With DFT (r2SCAN), we obtain for NaSr3TaO6 (space group R-3c) an absolute value of the nuclear quadrupole coupling constant of strontium of 40.9 MHz, a highest Sr NQR frequency of 6.82 MHz, an EFG Vzz (Ta) of 1.90 ×10²¹ V/m², an asymmetry parameter η of the Ta EFG tensor of 0.00, an absolute value of the nuclear quadrupole coupling constant of tantalum of 145 MHz and a highest Ta NQR frequency of 31.2 MHz. Calculations on monoclinic MgNa₄Ge₂Se₆ (space group C2, no. 5) with DFT (r2SCAN) yield an absolute value of the nuclear quadrupole coupling constant of germanium of 26.9 MHz and a highest Ge NQR frequency of 4.48 MHz. Calculations on BaSr2PbO5 (space group Immm) with DFT (r2SCAN) yield an absolute value of the nuclear quadrupole coupling constant of strontium of 52.1 MHz, a highest Sr NQR frequency of 8.33 MHz, an EFG Vzz (Pb) of -5.41 ×10²¹ V/m² and an asymmetry parameter η of the Pb EFG tensor of 0.58. Calculations on monoclinic CuKP₂Se₅ (space group P2₁/c, no. 14) with r2SCAN+rVV10 yield an absolute value of the nuclear quadrupole coupling constant of copper of 9.17 MHz and a highest Cu NQR frequency of 5.19 MHz.